orthorhombic Mn-Ru-Pt-Pd compound MnRuPtPd [No. 47]
functional: PBE
remark: not the ground state
magnetic moment: 0.71 μB per atom